Ti2GaC MAX phase [P6_3/mmc] by r2SCAN meta-GGA => plasma frequency 3.88 eV, rms Fermi velocity 4.96 ×10⁵ m/s, resistivity times mean free path 16.8 ×10⁻¹⁶ Ω m², lowest plasma frequency 1.96 eV, highest plasma frequency 4.54 eV, resistivity times mean free path along best axis 12.6 ×10⁻¹⁶ Ω m²
hexagonal Ti4AuSnN2 [P-6m2] by r2SCAN meta-GGA => plasma frequency 3.22 eV, rms Fermi velocity 3.52 ×10⁵ m/s, resistivity times mean free path 18.8 ×10⁻¹⁶ Ω m², lowest plasma frequency 1.61 eV, highest plasma frequency 3.77 eV, resistivity times mean free path along best axis 14.0 ×10⁻¹⁶ Ω m²
trigonal Y2ScP3 [P-3m1] by r2SCAN meta-GGA => plasma frequency 2.08 eV, rms Fermi velocity 6.42 ×10⁵ m/s, resistivity times mean free path 74.2 ×10⁻¹⁶ Ω m², lowest plasma frequency 2.07 eV, highest plasma frequency 2.08 eV, resistivity times mean free path along best axis 74.1 ×10⁻¹⁶ Ω m²
hexagonal YCuSi [P-6m2] by r2SCAN meta-GGA => plasma frequency 4.36 eV, rms Fermi velocity 5.22 ×10⁵ m/s, resistivity times mean free path 14.6 ×10⁻¹⁶ Ω m², lowest plasma frequency 3.61 eV, highest plasma frequency 4.69 eV, resistivity times mean free path along best axis 13.7 ×10⁻¹⁶ Ω m²
monoclinic Sc5HfN4 [C2/m] by r2SCAN meta-GGA => plasma frequency 2.68 eV, rms Fermi velocity 3.55 ×10⁵ m/s, resistivity times mean free path 26.1 ×10⁻¹⁶ Ω m², lowest plasma frequency 1.90 eV, highest plasma frequency 3.58 eV, resistivity times mean free path along best axis 14.8 ×10⁻¹⁶ Ω m²
triclinic CsAg2MoCl8 [P-1] by r2SCAN+U+rVV10 => plasma frequency 0.80 eV, rms Fermi velocity 1.77 ×10⁵ m/s, resistivity times mean free path 150 ×10⁻¹⁶ Ω m², lowest plasma frequency 0.30 eV, highest plasma frequency 1.21 eV, resistivity times mean free path along best axis 69.6 ×10⁻¹⁶ Ω m²
tetragonal AgInBi2 [P4/mmm] by r2SCAN+rVV10 => plasma frequency 6.93 eV, rms Fermi velocity 11.4 ×10⁵ m/s, resistivity times mean free path 12.3 ×10⁻¹⁶ Ω m², lowest plasma frequency 6.03 eV, highest plasma frequency 7.33 eV, resistivity times mean free path along best axis 11.0 ×10⁻¹⁶ Ω m²
monoclinic Fe3Ni [P2/m] by r2SCAN meta-GGA => plasma frequency 6.64 eV, rms Fermi velocity 5.78 ×10⁵ m/s, resistivity times mean free path 8.38 ×10⁻¹⁶ Ω m², lowest plasma frequency 6.13 eV, highest plasma frequency 7.23 eV, resistivity times mean free path along best axis 6.05 ×10⁻¹⁶ Ω m²
tetragonal Nb5In [P4/mmm] by r2SCAN meta-GGA => plasma frequency 4.48 eV, rms Fermi velocity 4.36 ×10⁵ m/s, resistivity times mean free path 11.4 ×10⁻¹⁶ Ω m², lowest plasma frequency 3.47 eV, highest plasma frequency 4.91 eV, resistivity times mean free path along best axis 9.73 ×10⁻¹⁶ Ω m²
monoclinic Zn5Ga6Al [C2/m] by r2SCAN meta-GGA => plasma frequency 9.51 eV, rms Fermi velocity 14.2 ×10⁵ m/s, resistivity times mean free path 8.18 ×10⁻¹⁶ Ω m², lowest plasma frequency 7.49 eV, highest plasma frequency 10.41 eV, resistivity times mean free path along best axis 6.96 ×10⁻¹⁶ Ω m²
orthorhombic TiV2Co [Immm] by r2SCAN meta-GGA => plasma frequency 4.64 eV, rms Fermi velocity 3.48 ×10⁵ m/s, resistivity times mean free path 8.95 ×10⁻¹⁶ Ω m², lowest plasma frequency 3.99 eV, highest plasma frequency 5.01 eV, resistivity times mean free path along best axis 7.71 ×10⁻¹⁶ Ω m²
monoclinic MgAu6Ge2 [C2/m] by r2SCAN meta-GGA => plasma frequency 5.67 eV, rms Fermi velocity 9.10 ×10⁵ m/s, resistivity times mean free path 14.6 ×10⁻¹⁶ Ω m², lowest plasma frequency 5.50 eV, highest plasma frequency 5.95 eV, resistivity times mean free path along best axis 13.2 ×10⁻¹⁶ Ω m²
monoclinic CoS (cobalt(II) sulfide) [C2/m] by r2SCAN+rVV10 => plasma frequency 2.55 eV, rms Fermi velocity 3.11 ×10⁵ m/s, resistivity times mean free path 25.3 ×10⁻¹⁶ Ω m², lowest plasma frequency 0.41 eV, highest plasma frequency 3.11 eV, resistivity times mean free path along best axis 15.2 ×10⁻¹⁶ Ω m²
RhIrBi6 [P-1] by r2SCAN+rVV10 => plasma frequency 3.09 eV, rms Fermi velocity 4.53 ×10⁵ m/s, resistivity times mean free path 25.2 ×10⁻¹⁶ Ω m², lowest plasma frequency 2.68 eV, highest plasma frequency 3.63 eV, resistivity times mean free path along best axis 19.3 ×10⁻¹⁶ Ω m²
orthorhombic SrIrCuAl5 [Imm2] by r2SCAN meta-GGA => plasma frequency 4.41 eV, rms Fermi velocity 7.08 ×10⁵ m/s, resistivity times mean free path 19.5 ×10⁻¹⁶ Ω m², lowest plasma frequency 3.79 eV, highest plasma frequency 5.32 eV, resistivity times mean free path along best axis 13.8 ×10⁻¹⁶ Ω m²
hexagonal LaRhAs [P6_3/mmc] by r2SCAN meta-GGA => plasma frequency 4.16 eV, rms Fermi velocity 4.27 ×10⁵ m/s, resistivity times mean free path 13.9 ×10⁻¹⁶ Ω m², lowest plasma frequency 1.43 eV, highest plasma frequency 4.99 eV, resistivity times mean free path along best axis 9.83 ×10⁻¹⁶ Ω m²